First-principles data

PBE0-D3(BJ)/SMD//B3LYP-D4 gives the aqueous cleavage of the Si-Si bond of SiH(SiH3)2-SiH3 (a cluster model of silicon) by HF (3 further explicit waters, etchant at 1 mol/L, an alternative to the lowest path found, associative path) (remark: this method missed its lab check) a Δ‡G at 25 °C (greatest increase from the reactants or any preceding local minimum) of 125.5 kJ/mol.